First-principles data

fluorine-modified reconstructed m-HfO2(001), with O replaced by 2 F (2.8 per 100 Å²), recoil ejection of Hf from the surface, kick along the outward normal to the Hf atom, which has 4 Hf-O and 2 Hf-F bonds to the surface and lies 1.21 Å below the highest atom, 1.06 nm² cell at 0 K, one trajectory after a recoil of 17.24 eV, the departing fragment being the kicked atoms with any ligands that hung on them, less any that have broken away by r²SCAN molecular dynamics → magnetic moment within the departing fragment's atomic spheres (at 13.74 fs) 0.00 μB, magnetic moment within the departing fragment's atomic spheres (at 25.52 fs) 0.00 μB, magnetic moment within the departing fragment's atomic spheres (at 41.54 fs) 0.00 μB, magnetic moment within the departing fragment's atomic spheres (at 58.96 fs) 0.00 μB, magnetic moment within the departing fragment's atomic spheres (at 79.94 fs) 0.00 μB, magnetic moment within the departing fragment's atomic spheres (at 109.33 fs) 0.00 μB